Computed values

Q: What does r²SCAN give for the (10-1) surface plane of AgHgVO4 (C2) (O-terminated, with O beneath, from the bulk band edges)?
A: The ionization potential is 6.71 eV.